Computed values

Calculations on an adlayer of NiCp on Ni(111) (1.32 nm² surface supercell) with r²SCAN+rVV10//rev-vdW-DF2 (remark: not checked against measurements) yield a mean formation energy per adsorbate at 0.8 per nm², against Ni(s), CH4(g) and H2(g) of 5.81 eV and a mean formation energy per adsorbate at 1.5 per nm², against Ni(s), CH4(g) and H2(g) of 5.72 eV. Calculations on an adlayer of NH on the Al termination of Al3Ti(110) (1.4 nm² surface supercell) with RPBE//rev-vdW-DF2 (remark: not checked against measurements) yield an adlayer formation energy per adsorbate at 0.7/nm², with gaseous NH3 and H2 as reference states of -0.58 eV, an adlayer formation energy per adsorbate at 2.1/nm², with gaseous NH3 and H2 as reference states of -0.62 eV, an adlayer formation energy per adsorbate at 4.3/nm², with gaseous NH3 and H2 as reference states of -0.51 eV and an adlayer formation energy per adsorbate at 12.9/nm², with gaseous NH3 and H2 as reference states of -0.30 eV. With optB88-vdW//rev-vdW-DF2, we obtain for NH2-covered Si/Ti-terminated C54-TiSi2(131) (a < b < c setting) (1.11 nm² surface supercell) (remark: not checked against measurements) an adlayer formation energy per adsorbate at 0.9/nm², with gaseous NH3 and H2 as reference states of -1.15 eV, an adlayer formation energy per adsorbate at 3.6/nm², with gaseous NH3 and H2 as reference states of -1.03 eV, an adlayer formation energy per adsorbate at 5.4/nm², with gaseous NH3 and H2 as reference states of -0.96 eV, an adlayer formation energy per adsorbate at 7.2/nm², with gaseous NH3 and H2 as reference states of -0.83 eV, an adlayer formation energy per adsorbate at 9.0/nm², with gaseous NH3 and H2 as reference states of -0.76 eV and an adlayer formation energy per adsorbate at 10.9/nm², with gaseous NH3 and H2 as reference states of -0.63 eV. Calculations on the SiH3 adlayer on the Si-terminated HfSi(210) surface (b < c < a) (1.07 nm² surface supercell) with optB88-vdW//rev-vdW-DF2 (remark: not checked against measurements; at best metastable in rev-vdW-DF2) yield an adlayer formation energy per adsorbate at 7.5/nm², with gaseous SiH4 and H2 as reference states of -0.43 eV and an adlayer formation energy per adsorbate at 9.4/nm², with gaseous SiH4 and H2 as reference states of 0.01 eV. With optB88-vdW//rev-vdW-DF2, we obtain for SiH on Rh(111) (1.01 nm² surface supercell) an adlayer formation energy per adsorbate at 15.9/nm², with gaseous SiH4 and H2 as reference states of -0.69 eV. Calculations on an adlayer of atomic H on Co/Si-terminated CoSi2(110) (1.21 nm² cell) with r²SCAN+rVV10//rev-vdW-DF2 (remark: not checked against measurements; the surface itself rearranges; at best metastable in rev-vdW-DF2) yield an E_f per adsorbate at 23.9 nm⁻² (average, referenced to H2(g)) of -0.10 eV. With optB88-vdW//rev-vdW-DF2, we obtain for CH3C on Mo(111) (1.2 nm² surface supercell) an adlayer formation energy per adsorbate at 8.3/nm², with gaseous CH4 and H2 as reference states of 1.44 eV. Calculations on surface-bound SiH3 on the mixed Ni/Si-terminated (111) plane of NiSi (1.16 nm² surface supercell) with RPBE//rev-vdW-DF2 (remark: not checked against measurements) yield an adlayer formation energy per adsorbate at 6.9/nm², with gaseous SiH4 and H2 as reference states of 0.12 eV, an adlayer formation energy per adsorbate at 7.8/nm², with gaseous SiH4 and H2 as reference states of 0.23 eV, an adlayer formation energy per adsorbate at 8.6/nm², with gaseous SiH4 and H2 as reference states of 0.46 eV and an adlayer formation energy per adsorbate at 10.4/nm², with gaseous SiH4 and H2 as reference states of 0.93 eV. With optB88-vdW//rev-vdW-DF2, we obtain for surface-bound CH3O on the mixed N/Ti-terminated (100) plane of TiN (1.07 nm² surface supercell) (remark: not checked against measurements) a coverage-dependent average formation energy per adsorbate, θ = 0.9 nm⁻², relative to CH4, H2O and H2 in the gas phase of -0.19 eV, a coverage-dependent average formation energy per adsorbate, θ = 1.9 nm⁻², relative to CH4, H2O and H2 in the gas phase of -0.22 eV, a coverage-dependent average formation energy per adsorbate, θ = 3.7 nm⁻², relative to CH4, H2O and H2 in the gas phase of -0.26 eV, a coverage-dependent average formation energy per adsorbate, θ = 5.6 nm⁻², relative to CH4, H2O and H2 in the gas phase of -0.27 eV, a coverage-dependent average formation energy per adsorbate, θ = 6.5 nm⁻², relative to CH4, H2O and H2 in the gas phase of -0.27 eV and a coverage-dependent average formation energy per adsorbate, θ = 8.4 nm⁻², relative to CH4, H2O and H2 in the gas phase of -0.21 eV. Calculations on layer of W adatoms on the Si-terminated (112) surface of tetragonal WSi2 (1.24 nm² surface supercell) with optB88-vdW//rev-vdW-DF2 (remark: not checked against measurements; lies above a mixture of thinner and denser layers in rev-vdW-DF2) yield an adlayer formation energy per adsorbate at 4.8/nm², with bulk W as the reference state of 1.15 eV. Calculations on B adatom layer on the (111) face of platinum (1.29 nm² surface supercell) with r²SCAN+rVV10//rev-vdW-DF2 (remark: the surface itself rearranges; may be far too high, as forms that rebuild the surface were set aside) yield an adlayer formation energy per adsorbate at 7.0/nm², with gaseous BH3 and H2 as reference states of -1.89 eV, an adlayer formation energy per adsorbate at 9.3/nm², with gaseous BH3 and H2 as reference states of -1.78 eV, an adlayer formation energy per adsorbate at 14.8/nm², with gaseous BH3 and H2 as reference states of -1.42 eV, an adlayer formation energy per adsorbate at 21.8/nm², with gaseous BH3 and H2 as reference states of -1.16 eV and an adlayer formation energy per adsorbate at 23.3/nm², with gaseous BH3 and H2 as reference states of -1.06 eV. With optB88-vdW//rev-vdW-DF2, we obtain for an adlayer of EtCp on Ru(10-15) (1.35 nm² cell) (remark: not checked against measurements) an adlayer formation energy per adsorbate at 0.7/nm², with gaseous CH4 and H2 as reference states of 4.33 eV, an adlayer formation energy per adsorbate at 1.5/nm², with gaseous CH4 and H2 as reference states of 4.43 eV, an adlayer formation energy per adsorbate at 2.2/nm², with gaseous CH4 and H2 as reference states of 4.50 eV and an adlayer formation energy per adsorbate at 3.0/nm², with gaseous CH4 and H2 as reference states of 4.69 eV. With optB88-vdW//rev-vdW-DF2, we obtain for a layer of adsorbed Br atoms on Mo/Si-terminated tetragonal MoSi2(110) (1.25 nm² surface supercell) (remark: not checked against measurements; the surface itself rearranges) an E_f per adsorbate at 8.8 nm⁻² (average, referenced to Br2(g)) of -1.58 eV, an E_f per adsorbate at 9.6 nm⁻² (average, referenced to Br2(g)) of -1.51 eV and an E_f per adsorbate at 10.4 nm⁻² (average, referenced to Br2(g)) of -1.35 eV. With RPBE//rev-vdW-DF2, we obtain for an adlayer of Cp on Sc/Si-terminated ScSi(010) (axes c < a < b) (1.6 nm² surface supercell) (remark: not checked against measurements; a forced packing, past saturation; lies above a mixture of thinner and denser layers in rev-vdW-DF2) an adlayer formation energy per adsorbate at 5.0/nm², with gaseous CH4 and H2 as reference states of 6.77 eV. Calculations on an adlayer of hfac on Ir(111) (1.61 nm² cell, hfac: hexafluoroacetylacetonate) with r²SCAN+rVV10//rev-vdW-DF2 (remark: not checked against measurements; a forced packing, past saturation) yield an average formation energy per adsorbate at a coverage of 3.7 nm⁻², relative to gas-phase H2O, CH4, HF and H2 of 9.95 eV. With RPBE//rev-vdW-DF2, we obtain for C adatom overlayer on Co/Si-terminated CoSi(100) (1.17 nm² surface supercell) (remark: not checked against measurements; the surface itself rearranges) an adlayer formation energy per adsorbate at 0.9/nm², with gaseous CH4 and H2 as reference states of 3.09 eV, an adlayer formation energy per adsorbate at 3.4/nm², with gaseous CH4 and H2 as reference states of 3.09 eV, an adlayer formation energy per adsorbate at 5.1/nm², with gaseous CH4 and H2 as reference states of 2.96 eV, an adlayer formation energy per adsorbate at 6.8/nm², with gaseous CH4 and H2 as reference states of 2.95 eV and an adlayer formation energy per adsorbate at 8.5/nm², with gaseous CH4 and H2 as reference states of 3.01 eV.